Simulation summary

CoGa2O4 in Fd-3m
functional: r²SCANh
largest local moment: 2.50 Bohr magnetons
saturation magnetic polarisation Js: 0.00 T
energy change from FM to the most stable non-FM ordering: -10 meV per magnetic atom

tetragonal dimanganese boride
functional: r²SCAN
largest local moment: 2.62 Bohr magnetons
saturation magnetic polarisation Js: 0.03 T
magnitude of the spin polarisation P at the Fermi energy: 39 %
energy change from FM to the most stable non-FM ordering: -276.8 meV per magnetic atom

dicalcium ferrite in Ima2, No. 46
functional: HSE
largest local moment: 3.92 Bohr magnetons
saturation magnetic polarisation Js: 0.00 T
energy change from FM to the most stable non-FM ordering: -223 meV per magnetic atom
experiment: Ca2Fe2O5 (Pnma): ordered moment = 4.5 μB (for Fe, 4.2 K)

MnFe3Al4 in P4/mmm, No. 123
functional: r²SCAN
largest local moment: 3.08 Bohr magnetons
saturation magnetic polarisation Js: 0.00 T
magnitude of the spin polarisation P at the Fermi energy: 0.00 %
energy change from FM to the most stable non-FM ordering: -94 meV per magnetic atom